Computed values

When the (1 1 0) face of Hf-Mn-Ag compound Hf3Mn2Ag [P4/mmm] (film 6.6 angstroms in thickness) is calculated with WC, the net magnetic moment is 0.43 μB/atom.
We ran N12 on In substituting for Ge in Ba2GeAs2 [P21/c] (1 in 8) and found that its computed widest gap near the Fermi level is 0.396 eV and its computed gap between filled and empty levels is 0.000 eV.
When the (10-10) surface of Sc3GaO [P63/mmc] (15.8 Å film) is calculated with GGA-PBEsol, the work function is 3.96 eV.
When an Al_Ga center (site 2 of 3) in Y-Ru-Ni-Ga compound Y2RuNi3Ga4 [P-4m2] (1 out of 16) is calculated with r²SCAN, the substitution energy is -0.05 eV.
When the (100) surface of Mg4Rh3Cu [I4/mmm] (10.9 Å film) is calculated with HISS, the computed band gap is 0.00 eV.
When a V_Te^{0} center in PuNTe [P4/nmm] (24-atom simulation cell) is calculated with r2SCAN+D3(BJ), the density of states within about 0.4 eV of the Fermi level is 0.753 states/eV per atom, the spin polarisation near the Fermi level is 44.21 %, the net spin moment of the cell is 29.69 μB and the largest spin moment on one atom is 3.784 μB.
When a 2D sheet of bismuth rhodium bromide BiRhBr6 [C2] (thickness 1 layer) is calculated with rVV10, the formation energy is -0.76 eV/atom.
We ran mBEEF on the cesium bismuth fluoride Cs2BiF6 [Fm-3m] and found that its density of states within about 0.2 eV of the Fermi level is 0.546 states/eV per atom.
When BaSrPbV2O8 [R3m] is calculated with PET-MAD-S 1.6+D3(BJ) (machine-learned potential) (remark: doubtful: the cell and its end members may not have kept one structure), the energy of mixing from Ba2SrV2O8 and SrPb2V2O8 in the R-3m structure is -3.028 meV/atom.
We ran r²SCAN on a V_Al^{0} center in Ca-Zn-Al compound Ca6ZnAl [C2/m] (32-atom simulation cell) and found that its mean outward shift of the defect site's first shell of neighbours is 0.010 Å and its largest shift of a host atom is 0.062 Å.
When a H_O center (site 2 of 3) in Bi2Ge2O7 [C2/m] (1 out of 21) is calculated with HSE06, the computed widest gap near the Fermi level is 2.661 eV and the computed gap between filled and empty levels is 0.000 eV.
When a V_Hf^{0} center in a sheet of silver hafnium chloride Ag2HfCl6 (36-atom simulation cell) is calculated with HSE06, the computed widest gap near the Fermi level is 2.484 eV, the computed gap between filled and empty levels is 0.321 eV, the net spin moment of the cell is 4 μB and the largest spin moment on one atom is 0.346 μB.
When a neutral Zr vacancy in BaZrSiO5 [C2/c] (32-atom cell) is calculated with GGA-PBEsol, the net spin moment of the cell is 4 μB and the largest spin moment on one atom is 0.978 μB.
We ran HSE06 on MnAg4Au4Cu2 [Cm] (remark: doubtful: it includes the strain energy of another functional's geometry) and found that its energy of mixing from MnAu8Cu2 and MnAg8Cu2 in the C2/m structure is -34.24 meV/atom.
When the (0 1 0) face of La6PSb5 [C2/m] (film 6.8 angstroms in thickness) is calculated with r²SCAN, the work function is 3.71 eV.
When the (0001) face of D019 Co3Pt (film 4.1 angstroms in thickness) is calculated with GGA-PBEsol, the surface energy is 2.30 J/m2.
We ran r²SCAN on a V_C^{0} center in a sheet of CBiO3 (supercell size: 40 atoms, reference: pure elements) (remark: doubtful) and found that its formation energy is 8.51 eV.
We ran HSEsol on RuNi8 [I4/mmm] and found that its computed band gap is 0.00 eV.
We ran HSE06 on the cesium potassium sulfide Cs3KS2 [P-4m2] and found that its lattice constant a is 5.670 Å, its lattice constant c is 8.013 Å, its density is 3.236 g/cm³, its mean distance to the nearest neighbour is 3.456 Å and its mean distance from K to its 4 nearest neighbours is 3.425 Å.
When the (0 1 0) face of rubidium copper zirconium sulfide Rb2Cu2ZrS4 [C2/m] (film 3.8 angstroms in thickness) is calculated with r²SCAN, the ionization energy is 3.94 eV.
When a Ga_Zn center in barium zinc pyrophosphate [P-1] (1 out of 4) is calculated with HSE06, the substitution energy is 1.73 eV.
We ran HSE06 on the (11-20) surface of CoPdGe2Si2 [R3m] (5.9 Å film) (remark: doubtful: it includes the strain energy of another functional's geometry) and found that its surface energy is 1.24 J/m2.
When Sc4Y4As4BiSb3 [R3m] is calculated with PET-OMat-S (machine-learned potential), the volume is 25.3 Å³/atom.
We ran r2SCAN+D3(BJ)-ATM on a neutral Mg vacancy (site 1 of 3) in Mg3Cd2ZnSe6 [P3m1] (48-atom cell) (remark: doubtful: the moment doesn't fit the electron count, so bands are partly filled on this k-mesh) and found that its net spin moment of the cell is 1.777 μB and its largest spin moment on one atom is 0.322 μB.
We ran rev-vdW-DF2 on the (0 1 0) face of Sr-Ca compound Sr5Ca2 [C2/m] (film 8.7 angstroms in thickness) (remark: doubtful: it includes the strain energy of another functional's geometry) and found that its surface energy is 0.41 J/m2.
When a slab model of the (001) surface of lanthanum bismuth oxide LaBiO4 (~10 Å thick, indexed on the ordered crystal's axes, outermost O replaced by S) is calculated with HLE16, the computed band gap is 0.28 eV.
We ran LDA on a S_As center (site 4 of 4) in indium gallium arsenide In3GaAs4 [Pm] (1 out of 16) (remark: doubtful: it includes the strain energy of another functional's geometry) and found that its substitution energy is -0.16 eV.
When the niobium titanium carbide Nb3Ti5C8 [R3m] is calculated with MACE-MPA-0 (machine-learned potential), the shear modulus (Hill average) is 193.2 GPa, the Young's modulus (Hill average) is 473.3 GPa, the elastic constant C11 is 529.7 GPa, the elastic constant C12 is 149.5 GPa, the elastic constant C13 is 177.7 GPa and the elastic constant C33 is 512.8 GPa.
When the (110) surface of Pb2HgF6 [Immm] (10.0 Å film) is calculated with HSE06, the mean distance to the nearest neighbour is 2.321 Å, the distance between the film's outermost nuclei is 8.629 Å and the shortest distance between two atoms is 2.183 Å.
When the (100) surface of Au6Ag2In [C2/m] (8.7 Å film) is calculated with HISS, the computed band gap is 0.00 eV.
When Ca substituting for Sn (site 2 of 2) in SnS2 [R-3m] (1 in 12) is calculated with LDA (remark: doubtful: it includes the strain energy of another functional's geometry), the substitution energy is -0.29 eV.
We ran GAM on the (1 1 0) face of indium bismuthide [I4/m] (film 8.5 angstroms in thickness) (remark: doubtful) and found that its density of states within about 0.2 eV of the Fermi level is 0.639 states/eV per atom.